First-principles data

anatase (TiO₂), Y-on-Ti substitution, charge -1, atom: Ti with 6 O at 1.91 to 2.00 Å, 3.1 Å from the defect | r2SCAN meta-GGA | Bader charge of Ti (ground state): 2.32 e | change in the Bader charge of Ti (from the perfect crystal): -0.01 e
O-site N dopant in amorphous InGaZnO (In/Ga/Zn = 1/4/1), at an O site with original Ga–O bond lengths of 1.83, 1.87 and 1.97 Å | DD-PBE0 (remark: a learned potential made the glass; not checked against measurements, and a related check on crystals missed; one site in one model) | transition level below conduction band (+1/-1): 1.80 eV | transition level above valence band (+1/-1): 2.33 eV
Ta-site Sn in amorphous TaN, mean value over the sites sampled | PBEsol on r²SCAN geometries (remark: not checked against measurements; a learned potential made the glass; some hops don't start from their lowest state; only 2 sites gave a value; sites were chosen for an easy hop of the host's atom) | barrier to hop into a neighbouring Ta vacancy: 1.39 eV
elementary step MoF₆* → MoF₅* + F* on B-covered Mo(110) with 23.2 preadsorbed B atoms per nm², 1.12 nm² of surface per periodic cell | r²SCAN+rVV10//rev-vdW-DF2 (remark: the same calculation in rev-vdW-DF2 missed its lab check on clean surfaces' barriers; only an estimate, as no saddle converged; the clean surface's value is doubtful) | energy of the transition state less that on the clean surface, both relative to the gas: 1.86 eV
clean NiSi(010) (Pnma setting, b the shortest axis), C atom (in CO; bonded to O, and to Ni of the surface) of reacted Mo(CO)6 (split into C5MoO5 (on Ni and Si) and CO (on Ni)), 0.89 nm⁻² coverage | RPBE ΔSCF on r²SCAN+rVV10 geometries (remark: not checked against measurements; the thin slab distorts; the surface is metastable, as it has a lower form; other products may be lower) | core-level C 1s binding-energy shift (relative to C bonded to O and Mo in gaseous hexacarbonylmolybdenum, after adding the adsorbate-free surface's work function): -2.42 eV
surface-fluorinated (1̄11)-oriented monoclinic HfO₂ (fluorine areal density 18.3 nm⁻²), surface Hf atom (bonded to 5 F and 2 O, and to N of the adsorbate; 1.0 Å below the adsorbate-free surface's top heavy atom) beside intact adsorbed Hf(NMe2)4, 0.76 nm⁻² coverage | r²SCAN ΔSCF on r²SCAN+rVV10 geometries (remark: its lab check passed, but had no case like this; the surface is metastable, as it has a lower form; a bond of the surface opens; less sure, as electrons probably drifted into a level that the hole pulls down; less sure for a transition metal in a compound) | core-level Hf 4f7/2 binding-energy shift (relative to the substrate's own line): 1.42 eV | final-state (screening) part of the Hf 4f7/2 shift (relative to the substrate's own line): 0.22 eV
GaSb, Ru in an interstitial position, atoms exchanged with reservoirs of the pure elements | HSE06 hybrid DFT (remark: an unsure finite-size correction; a lower state may be missing; a hybrid suits this metal reservoir poorly; not checked against measurements) | formation energy with Fermi level in mid gap: 2.04 eV | most stable charge with Fermi level in mid gap: 0.00 e | formation energy with Fermi level at valence band top (charge 0): 2.04 eV
bare Ru(0001), C atom (in C10H9Ru; bonded to H and 2 C, and to 2 Ru of the surface; one of 2 alike) of reacted RuCp2 (split into C10H9Ru (on Ru) and H (on Ru)), coverage 0.99 per nm² | r²SCAN on r²SCAN+rVV10 geometries (remark: other products may be lower) | Bader charge of C (ground state): -0.22 e | Bader charge of C (with the core hole, counting its charge): -1.13 e | adsorbate's gain of Bader electrons with the core hole (which overstates the charge transfer): 0.91
the reaction Ni(cyclo[CCHCHCHCH])(Cp)* → Ni(Cp)* + cyclo[CCHCHCHCH]* on Ni(111) | harmonic transition-state theory on r²SCAN+rVV10//rev-vdW-DF2 (remark: the same calculation in rev-vdW-DF2 missed its lab check on barriers; no saddle, and the path may rise further) | log10 of the forward rate constant in s⁻¹ (200 °C): 4.3 | log10 of the forward rate constant in s⁻¹ (300 °C): 5.7 | log10 of the forward rate constant in s⁻¹ (400 °C): 6.7 | log10 of the backward rate constant in s⁻¹ (300 °C, per site at unit coverages): 12.6
addition reaction MoOF₄ + CH₃OH → Mo(CH₃O)(OH)F₄ in the gas phase | transition-state theory with Eckart tunneling on r²SCAN-D4//ωB97X-D3(BJ) (ωB97X-V for some structures) (remark: not checked against measurements; may be far slower at low pressure) | log10 of the rate constant in cm³ molecule⁻¹ s⁻¹ (100 °C, high-pressure limit): -21.5 | log10 of the rate constant in cm³ molecule⁻¹ s⁻¹ (200 °C, high-pressure limit): -20.0 | log10 of the rate constant in cm³ molecule⁻¹ s⁻¹ (300 °C, high-pressure limit): -19.0 | log10 of the rate constant in cm³ molecule⁻¹ s⁻¹ (400 °C, high-pressure limit): -18.3
(Al, F) co-doped rutile TiO₂ with 1 Al replacing Ti and 1 F replacing O in 8 formula units, most stable arrangement identified, unstressed, Cm (No. 8), ideal rutile frame with a ≤ b, mechanically clamped monodomain at 0 K | DFT (PBEsol) (remark: the same calculation in r2SCAN+rVV10 missed its lab check; the cell is polar, so this may be a frozen ferroelectric's response; undoped rutile TiO2 comes out much too soft) | mean static permittivity: 112 | static permittivity along a: 83.9 | static permittivity along b: 83.9 | static permittivity along c: 169
Ti2N (P42/mnm), F trapped at a vacancy of Ti, F next to 5 Ti and 2 N, including the vacancy's formation, F taken from F2 gas, removed Ti referred to the pure element | PBEsol on rescaled r²SCAN geometries (remark: not checked against measurements) | solution energy (without zero-point energy): 0.20 eV | solution energy (with zero-point energy from r2SCAN): 0.22 eV
gaseous Nb(NMe2)3⁻, quartet, anion of: tris(dimethylamido)niobium | ωB97M-V//ωB97X-D3(BJ) (remark: a ground state's spin is unsure) | electronic energy of the doublet relative to the quartet: 0.10 eV
gaseous MoCl2(PMe3)2⁻, anion of: dichlorobis(trimethylphosphine)molybdenum | ωB97M-V//ωB97X-D3(BJ) (remark: a ground state's spin is unsure) | ground-state spin multiplicity: 2
Al₀.₈₃Sc₀.₁₇N in the flat-layer P6_3/mmc-type hexagonal structure (planarity imposed), 33.3% of cation sites occupied by Ga, fully relaxed, single Al₂₄Ga₁₆Sc₈N₄₈ SQS | r²SCAN+rVV10 (remark: the same calculation in HSE06 missed its lab check) | calculated band gap (counting any defect levels): 2.7 eV
zinc-blende Si₀.₅Ge₀.₅, vacancy–B complex (Va(Si)–B(Si)), chemically ordered alloy, most stable configuration at every charge state | DD-r²SCAN (remark: the spin is unsure; the pair may not be bound; not checked against measurements) | transition level above valence band (-1/-2): 0.77 eV | pressure coefficient of the transition level's height above the valence band (-1/-2): -10 meV/GPa | pressure coefficient of the transition level's depth below the conduction band (-1/-2): -7 meV/GPa